Calculated properties

the ZnCdS2(11-20) surface (space group R3m) (film thickness 5.9 Å) was studied in HSE, where its VBM depth below vacuum equals 6.73 eV.

Within GGA-PBEsol, the (111) surface of diamond cubic Si (space group Fd-3m) (12.6 Å film, hydrogen-capped) is found to have a VBM depth below vacuum of 4.74 eV.